With ωB97M-V/SMD//B3LYP-D4, we obtain for the aqueous reaction of water with the SiO₂ model cluster SiF₃-OSi(OH)₂F that breaks the Si–O bond (associative mechanism, in pure water, 3 extra water molecules treated explicitly) (remark: this method missed its lab check) a Gibbs energy of the fourth transition state relative to the separated reactants (Si-O breaks, 25 °C) of 20.5 kJ/mol and a Gibbs energy of the product complex relative to the separated reactants (25 °C) of 13.2 kJ/mol. With r2SCAN-D4/SMD//B3LYP-D4, we obtain for Ta₂O₅ etching by aqueous HF₂⁻ plus NH₄⁺ (cluster TaO(OH)₂-OTaO(OH)₂, Ta-O bond broken) (3 additional explicit water molecules, 1 M preassociated etchant, incoming ligand binds to the metal first) (remark: this method missed its lab check; no saddle was found, so a constrained structure stands in for it; in ωB97M-V/SMD it lies below a neighboring minimum, so is no barrier from that side; includes the metal's uptake of water; the metal may hold too few waters; forms with a further bridge, which can be much lower, were left out) a Gibbs energy of the fourth transition state relative to the separated reactants (Ta-O breaks, 25 °C) of -90.3 kJ/mol. With PBE0-D3(BJ)/SMD//B3LYP-D4, we obtain for Ge-Ge bond cleavage by F⁻ in the germanium cluster model GeHF₂-GeH₃ in water (plus 3 explicit H2O, etchant conc. 1 M, proceeding associatively) (remark: this method missed its lab check) a Gibbs energy of the fourth transition state relative to the separated reactants (H transfer, 25 °C) of 114.5 kJ/mol and a Gibbs energy of the product complex relative to the separated reactants (25 °C) of 7.6 kJ/mol. Calculations on HF₂⁻ attack on a TaO(OH)₂-OTaO(OH)₂ cluster representing Ta₂O₅ with Ta–O bond rupture in aqueous medium (3 additional explicit waters, etchant concentration 1 mol/L, via initial coordination of the entering group to the metal) with LC-ωPBE-D3(BJ)/SMD//B3LYP-D4 (remark: this method missed its lab check; no saddle was found, so a constrained structure stands in for it; includes the metal's uptake of water; the metal may hold too few waters; forms with a further bridge, which can be much lower, were left out) yield a Gibbs energy of the fourth transition state relative to the separated reactants (Ta-O breaks, 25 °C) of -70.6 kJ/mol.